Simulation summary

Compound; Symmetry; Case; Method; Vacuum work function [eV]
SrScIn; -; thin (100)-oriented layer, about 7 Å thick (on the ordered crystal's own axes); TM; 3.30
MgRuIn2(110); No. 63; 9.7 Å film; rev-vdW-DF2; 3.87